Crystal & Space group & Method & Remark & Result \\
\hline
Sn2PtEuSi & #107 & DFT (r2SCAN) & - & C13 65.54 GPa; C33 130.7 GPa; C44 37.33 GPa; max. atomic spin moment m_s 6.902 μ_B; ν (Hill average) 0.317; longitudinal sound speed in the polycrystalline material 3.800 km/s \\
YInSc2N4 & #99 & DFT-PBEsol & - & C13 117.0 GPa; C33 278.4 GPa; C44 126.3 GPa; ν (Hill average) 0.230; longitudinal sound speed in the polycrystalline material 7.630 km/s; aggregate shear-wave velocity V_S 4.518 km/s \\
Al3PAs2 & #119 & PBEsol+D3(BJ) & - & C13 63.06 GPa; C33 117.0 GPa; C44 54.20 GPa; ν (Hill average) 0.283; Vickers hardness predicted by an empirical model 6.250 GPa; longitudinal sound speed in the polycrystalline material 6.377 km/s \\
Ir2TiY & #123 & DFT-PBEsol & - & C13 135.5 GPa; C33 317.1 GPa; C44 64.41 GPa; polarization-averaged intraband plasma energy 4.606 eV; ħω_p,ab 4.385 eV; unscreened plasma frequency along c 5.018 eV \\
Al2CuAuSe4 & #82 & DFT-PBEsol & - & C13 61.54 GPa; C33 91.82 GPa; C44 24.78 GPa; ν (Hill average) 0.361; longitudinal sound speed in the polycrystalline material 4.159 km/s; aggregate shear-wave velocity V_S 1.937 km/s \\
Ca2Rb2H4ClF & #139 & rVV10 & - & C13 12.57 GPa; C33 89.64 GPa; C44 15.63 GPa; ν (Hill average) 0.233; longitudinal sound speed in the polycrystalline material 4.797 km/s; aggregate shear-wave velocity V_S 2.831 km/s \\
ZnSrO2 & #152 & DFT-PBEsol & - & C13 73.88 GPa; C33 131.9 GPa; C44 32.52 GPa; ν (Hill average) 0.362; longitudinal sound speed in the polycrystalline material 5.251 km/s; aggregate shear-wave velocity V_S 2.439 km/s \\
Zn4MgSe5 & #82 & DFT-PBEsol & - & C13 50.84 GPa; C33 81.77 GPa; C44 34.24 GPa; ν (Hill average) 0.321; longitudinal sound speed in the polycrystalline material 4.382 km/s; aggregate shear-wave velocity V_S 2.249 km/s \\
Mg2GeSiP4 & #82 & DFT-PBEsol & - & C13 61.09 GPa; C33 77.94 GPa; C44 46.87 GPa; ν (Hill average) 0.311; longitudinal sound speed in the polycrystalline material 6.518 km/s; aggregate shear-wave velocity V_S 3.411 km/s \\
Zn2HgCdTe4 & #82 & DFT-PBEsol & - & C13 37.96 GPa; C33 60.26 GPa; C44 25.38 GPa; ν (Hill average) 0.321; longitudinal sound speed in the polycrystalline material 3.317 km/s; aggregate shear-wave velocity V_S 1.702 km/s \\
K2CdSiSe4 & I-42m & BEEF-vdW & - & C13 8.40 GPa; C33 67.73 GPa; C44 7.94 GPa; ν (Hill average) 0.276; longitudinal sound speed in the polycrystalline material 3.075 km/s; aggregate shear-wave velocity V_S 1.712 km/s \\
MgNa2GeTe4 & #82 & DFT (r2SCAN) & doubtful: it relaxed to a cell whose proportions differ from the given one's by over 8% & C13 19.36 GPa; C33 16.12 GPa; C44 10.35 GPa; ν (Hill average) 0.387; longitudinal sound speed in the polycrystalline material 2.562 km/s; aggregate shear-wave velocity V_S 1.101 km/s \\